First-principles data

| crystal | space group | case | theory | net magnetic moment μ [μ_B/atom] |
|---|---|---|---|---|
| SbNiF6 | R-3, rhombohedral | at 3 GPa | PBEsol | 0.2 |